- Mg3CdAs8 [C222]: GLLB-SC harmonic average of the effective mass of holes over crystal directions 0.315 m0
- Na2NiZnO4 [P2/m], +2.4% uniaxial strain along [100]: SOGGA calculated electronic band gap 0.0 eV
- NaScPb2O6 [R3], -0.5% biaxial strain in the (10-10) plane: r2SCAN calculated smallest direct gap 1.437 eV
- Rb2Pt [Fm-3m]: PBEsol E_f 0.2 eV per atom
- scheelite-type BaWO4 [I41/a], started as C2/c: PBEsol E_f -2.7 eV per atom; vs observed: formation enthalpy = -407.7 kcal/mol, or -2.947 eV/atom (298 K)
- TiNbCo4Al2 [Pmm2]: LAK (remark: doubtful: it includes the strain energy of another functional's geometry) E_f 0.0 eV per atom
- Al5P3Bi2 [R3m]: PET-OMat-S (machine-learned potential) bulk modulus B 56 GPa
- Pb2SnZnSe4 [Pm]: MACE-MPA-0 (machine-learned potential) volume 33 A^3/atom
- L10 VRh: r2SCAN E_f -0.4 eV per atom
- SnZn4Te2Se3 [Cm]: PBEsol minimum optical phonon frequency ω_min at the Γ point (imaginary modes negative) 37.93 cm^-1, average ε_∞ 9.642, n_∞ (orientational average) 3.105
- Rb2MoF4Br2 [I4/mmm]: HISS calculated electronic band gap 3.6 eV
- RbSc2Cl7 [Cmmm]: PBEsol VRH shear modulus G 20.03 GPa, Hill-averaged Young's modulus 51.54 GPa, Voigt-Reuss-Hill Poisson ratio ν_VRH 0.286, aggregate compressional wave velocity V_P 4.942 km s⁻¹, transverse elastic wave velocity in the polycrystal 2.703 km s⁻¹